First-principles data

formula & symmetry & case & functional & calculated band gap [eV] \\
\hline
SrAl$_2$ & I4$_1$/amd & using the SrZn$_2$ cell parameters & vdW-DF-C09 & 0.0 \\